Crystal  Space group  System  Method  Density of states within about 0.4 eV of the Fermi level [states/eV per atom]  Energy relative to the unstrained cell [meV/atom]  Mean in-plane stress, positive in tension [GPa]
cubic O4 W2 Zn1  Fd-3m  -2.25% (111) biaxial strain  HISS  0.298  4.318  -2.655